{"compound": "amorphous InGaZnO4 (a-InGaZnO4)", "system": "In atom (bonded to 5 O; to 6 O without the defect; 2.65 Å from the defect) at an O vacancy holding one H (charge -1; as H on metal; the missing O was bonded to 1 In, 1 Ga and 2 Zn; nearest metals Zn at 1.9 Å, Zn at 2.1 Å, In at 2.7 Å, Ga at 2.7 Å and Zn at 3.1 Å)", "method": "r2SCAN", "remark": "such values missed their lab check, which had only other elements; a learned potential made the glass; metals trap two of the electrons, and in HSE06 such forms are almost never as stable as charge +1", "C_Q (e²qQ/h) of ¹¹⁵In [MHz]": -196, "asymmetry η_Q of the quadrupole coupling tensor": 0.36}